Computed values

PBEsol+U run on magnesium orthovanadate in #64, Br substituting for O (Br_O) (site 1 of 3), 1 in 16 finished: net magnetic moment of the simulation cell (spin only) = 1 μB, maximum atom-resolved spin moment = 0.979 μB
LDA run on CsRb2BiF6 in #146, neutral F vacancy (VF) (site 1 of 2), 40-atom cell finished: net magnetic moment of the simulation cell (spin only) = 1 μB, maximum atom-resolved spin moment = 0.833 μB
r2SCAN run on Ba3WO6 in P21/c, N substituting for O (site 1 of 3), 8.33% N finished: net magnetic moment of the simulation cell (spin only) = 1 μB, maximum atom-resolved spin moment = 0.668 μB
PBEsol run on CoNiCuSi in #216, Au substituting for Co (AuCo), 1 in 8 (remark: doubtful) finished: net magnetic moment of the simulation cell (spin only) = 2.961 μB
r2SCAN+rVV10 run on NaSr2RuO6 in P21/c, neutral Na-on-Sr antisite, 40-atom cell finished: net magnetic moment of the simulation cell (spin only) = 3 μB, maximum atom-resolved spin moment = 0.513 μB
r2SCAN run on Y2Si2O7 in P21/m, B substituting for Si (site 1 of 2), 1 in 8 finished: net magnetic moment of the simulation cell (spin only) = 1 μB, maximum atom-resolved spin moment = 0.376 μB
PBEsol run on CaNbO3 in #161, Fe substituting for Ca (FeCa), 1 in 6 (remark: doubtful) finished: net magnetic moment of the simulation cell (spin only) = 2.67 μB
LDA+U run on tungsten(VI) oxytetrachloride in #79, vanadium substituting for W, 1 in 5 finished: net magnetic moment of the simulation cell (spin only) = 0.988 μB, maximum atom-resolved spin moment = 0.166 μB
TASK run on ordered Ga0.25Al0.75As in #8, neutral As self-interstitial (As_i), 32-atom cell finished: net magnetic moment of the simulation cell (spin only) = 1 μB, maximum atom-resolved spin moment = 0.286 μB
TPSS run on ScGaAlN3 in Cmc21, neutral Sc interstitial, 24-atom cell finished: net magnetic moment of the simulation cell (spin only) = 0.998 μB, maximum atom-resolved spin moment = 0.135 μB
r2SCAN run on rubidium hexafluorozirconate in #164, S substituting for F (SF), 1 in 18 finished: net magnetic moment of the simulation cell (spin only) = 1 μB, maximum atom-resolved spin moment = 0.711 μB
rev-vdW-DF2 run on wurtz-stannite Ag2CdGeS4, W substituting for Ag (WAg), 1 in 8 finished: net magnetic moment of the simulation cell (spin only) = 0.926 μB, maximum atom-resolved spin moment = 0.565 μB